DFT results

| Formula | Symmetry | System | Method | Remark | Result |
|---|---|---|---|---|---|
| V₆Pt₇ | R3̄m, rhombohedral | - | AM05 | - | DOS within ~0.4 eV of E_F 1.022 states/eV per atom; spin polarization around the Fermi energy 17.67 %; highest spin magnetic moment among all atomic sites 1.817 μ_B |
| Cr₄Al₂SiC | P6̄m2, hexagonal | - | BEEF-vdW | - | DOS within ~0.4 eV of E_F 0.895 states/eV per atom; spin polarization around the Fermi energy 6.50 %; highest spin magnetic moment among all atomic sites 1.073 μ_B |
| NiPdIn₂ | Pmmm, orthorhombic | chemically ordered, Pmmm | HSE06 | - | DOS within ~0.4 eV of E_F 0.298 states/eV per atom |
| TiMo₁₅ | Pm3̄m, cubic | - | HISS+SOC | doubtful | DOS within ~0.4 eV of E_F 0.365 states/eV per atom |
| Pt₂B | P4/mmm, tetragonal | - | MS-B86bl | - | DOS within ~0.4 eV of E_F 0.271 states/eV per atom |
| NbW₃S₄Se₄ | P6̄m2, hexagonal | -1% equibiaxial strain in (0001) | r²SCAN+D3(BJ) | - | DOS within ~0.4 eV of E_F 0.220 states/eV per atom; strain energy 3.413 meV per atom; avg. in-plane stress (+ = tension) -2.713 GPa |
| ordered Sn₀.₅₆₂₅Si₀.₄₃₇₅ | P3m1, trigonal | -0.75% equibiaxial strain in (0001) | HSE06 | - | DOS within ~0.4 eV of E_F 0.113 states/eV per atom |
| Sb3Ga3N5As | P3m1 | - | LDA | - | DOS within ~0.4 eV of E_F 0.237 states/eV per atom |
| In2B4PSb5 | P3m1 | -1.5% biaxial strain in the (0001) plane | LDA | - | DOS within ~0.4 eV of E_F 0.323 states/eV per atom |
| Zr₃VC₂P₂ | P3̄m1, trigonal | - | HSEsol | - | DOS within ~0.4 eV of E_F 0.310 states/eV per atom |
| Mo₂SbTe₃ | P3̄m1, trigonal | - | BEEF-vdW | - | DOS within ~0.4 eV of E_F 0.790 states/eV per atom |
| InB₆N₄As₃ | Imm2, orthorhombic | - | PBEsol | - | DOS within ~0.4 eV of E_F 0.093 states/eV per atom |